* Sr₂AuBiO₆ [C2/m]: DFT (r2SCAN) shortest distance from Bi to its first shell of neighbours 2.041 Å, longest distance from Bi to its first shell of neighbours 2.158 Å
* alpha-Bi₂O₃ [P2₁/c]: DFT (r2SCAN) shortest distance from Bi to its first shell of neighbours 2.125 Å, longest distance from Bi to its first shell of neighbours 2.815 Å
* CoAuBi₃ [P2₁/m]: DFT (r2SCAN) shortest distance from Bi to its first shell of neighbours 2.681 Å, longest distance from Bi to its first shell of neighbours 2.983 Å